Simulation summary

Q: What does DFT (LDA) give for Cu3InRh2O6 in C2/m?
A: The energy relative to the composition-weighted average of CuRhO2 and CuInO2 in their R-3m forms is -2.279 meV atom⁻¹.